Calculated properties

Formula	System	Theory	Remark	Stable charge state across the a-In2O3 band gap [e]
missing O atom near the interface of amorphous HfO2 with amorphous In2O3	z = 2.6 Å into a-In2O3 (z = 0 at interface 2), bonding neighbors: 4 In	HISS	one site in one model; shallow levels aren't counted; a lower structure may be missing	2